MS2 run on tetragonal GeS2 (I-42d), (110) surface, 9.8 Å film finished: computed bandgap = 2.4 eV [experiment: bulk GeS2 (amorphous): optical gap = 3.07 eV]
optB88-vdW run on CdZnS2 (P3m1), neutral S vacancy (next to 3 Cd and 1 Zn), 36-atom cell, from the pure elements (remark: doubtful: it includes the strain energy of another functional's geometry) finished: energy of formation = 1.7 eV